InGa5P5Sb [P3m1] was studied in r2SCAN meta-GGA, where its density equals 4.553 g/cm³, its mean distance to the nearest neighbour equals 2.400 Å, its lattice constant a equals 3.974 Å, its lattice constant c equals 19.74 Å and its mean distance from the P site to its 4 nearest neighbours equals 2.424 Å.
Within r2SCAN meta-GGA, In2Ga3BAs6 [Pmm2] is found to have a formation energy of -0.23 eV per atom.
Within SevenNet-l3i5 (machine-learned potential), ZnCuIr4Sn4 [C2/m] is found to have a transverse speed of sound in a polycrystal of 1.566 km/s and an elastic Debye temperature of 199.1 K.
Lu2PtPd [Fm-3m] was studied in PET-OMAD-S (machine-learned potential) (remark: without LO-TO splitting), where its highest zone-center phonon frequency equals 121 cm⁻¹.
Within HSE12s, SrCa2Si [P4/mmm] (remark: doubtful) is found to have a density of states within about 0.2 eV of the Fermi level of 0.738 states/eV per atom.
Within WC, TiCuZnAl [Pmmm] (with the lattice vectors of TiAuZnAl) is found to have a density of states within about 0.2 eV of the Fermi level of 0.773 states/eV per atom and a mean Fermi velocity of 3.415 10⁵ m/s.
Within r2SCAN meta-GGA, MoFeCoPb [F-43m] is found to have a density of 11.79 g/cm³, a mean distance to the nearest neighbour of 2.674 Å, a lattice constant a of 6.175 Å and a mean distance from the Mo site to its 8 nearest neighbours of 2.674 Å.
Within r2SCAN meta-GGA, La2Pt2Al [Immm] (on the lattice of La2Ni2Al) is found to have a theoretical band gap of 0.00 eV.
SrPd2Si2 [I4/mmm] was studied in r2SCAN meta-GGA, where its resistivity from phonons at 300 K (in the basal plane) equals 26.24 μΩ cm, its resistivity from phonons at 300 K (along c) equals 19.05 μΩ cm, its electron-phonon coupling constant λ equals 0.578 and its electrons' mean free path at 300 K equals 5.345 nm.
ZrSe2 [R-3m] was studied in optB88-vdW, where its lowest optical phonon at the zone centre (negative if imaginary) equals 93.25 cm⁻¹.
PbO2 [Fm-3m] was studied in r2SCAN meta-GGA, where its theoretical band gap equals 0.00 eV. As measured, PbO2 (β, P42/mnm) has an optical gap of 1.7 eV.
Within DFT (PBEsol), MgTaN2 [P4/mmm] is found to have a resistivity times mean free path, ρλ (in the basal plane) of 10.49 10⁻¹⁶ Ω m² and a resistivity times mean free path, ρλ (along c) of 11.42 10⁻¹⁶ Ω m².
Within PET-MAD-S 1.6 (machine-learned potential), CuCdAlS3 [Cm] is found to have a volume of 20.4 Å³ per atom.
Within PET-OMat-S (machine-learned potential), BaPd3Au2 [P6/mmm] is found to have a lowest optical phonon at the zone centre (negative if imaginary) of 40.64 cm⁻¹.
Within DFT (PBEsol), Cu2In2S3Te [C2] (+3.6% shear strain between [100] and [010]) is found to have an energy relative to the unstrained cell of 3.078 meV/atom and a shear stress of 1.216 GPa.
Al5SbAs4 [Immm] was studied in r2SCAN meta-GGA, where its density equals 4.803 g/cm³, its mean distance to the nearest neighbour equals 2.597 Å, its lattice constant a equals 3.725 Å, its lattice constant b equals 5.372 Å, its lattice constant c equals 19.23 Å and its mean distance from the Al site to its 6 nearest neighbours equals 2.685 Å.